Simulation summary

* AuNi₄Y₂Ge₃ (P4̄m2, no. 115): r2SCAN stiffness matrix element C11 184 GPa, stiffness matrix element C12 80.8 GPa, stiffness matrix element C13 131 GPa, stiffness matrix element C33 168 GPa, stiffness matrix element C44 44.8 GPa, stiffness matrix element C66 33.1 GPa
* MoRhPd2 (P4mm): r2SCAN interband contribution to ε_2 at 3 eV 20, interband contribution to ε_2 at 5 eV 6.8
* CoNiCuSe₄ (Imma, no. 74): r2SCAN magnetic moment on the nickel atom 0.33 μB
* SbF₃ (R3̄, no. 148): r2SCAN+rVV10 density-of-states mass of conduction electrons 4.9 m_0, conduction band effective density of states N_c at 300 K 2.7e+20 per cm³, ΔE to next CB 0.48 eV, valence-band hole effective mass 2.0 m_0, hole density-of-states effective mass 2.0 m_0, effective density of states for holes at T = 300 K 7.3e+19 per cm³
* alpha-Dy₂S₃: r2SCAN shifted to the HSE06 gap refractive index n_a at 589 nm 2.92, refractive index n_b at 589 nm 2.91, RI at 589 nm (along c) 3.02
* Ag2HfS3 (Cmce): r2SCAN m_e*[100] 0.59 m_0, effective electron mass in the b direction 0.86 m_0, electron effective mass along the c axis 2.0 m_0
* PtPdMg (Pm, no. 6): r2SCAN unscreened plasma frequency 5.51 eV, Fermi-surface rms average of v_F 6.83 ×10⁵ m/s, figure of merit ρ_0λ 11.5 ×10⁻¹⁶ Ω m², ħω_p,min 4.51 eV, largest principal value of ω_p 6.59 eV, product of bulk resistivity and mean free path (ρ_0λ) along the optimal axis 7.89 ×10⁻¹⁶ Ω m²
* GaCu₄Ca (Cmmm, no. 65): r2SCAN unscreened plasma frequency 6.88 eV, Fermi-surface rms average of v_F 8.37 ×10⁵ m/s, figure of merit ρ_0λ 9.37 ×10⁻¹⁶ Ω m², ħω_p,min 5.41 eV, largest principal value of ω_p 7.64 eV, product of bulk resistivity and mean free path (ρ_0λ) along the optimal axis 7.60 ×10⁻¹⁶ Ω m²